First-principles data

Crystal	Space group	Method	Result
KTlAgTaSe4	I222, orthorhombic	TM	ΔEf -0.68 eV/atom
PbZnSSe	P63mc, hexagonal	HSE06	computed band gap 1.77 eV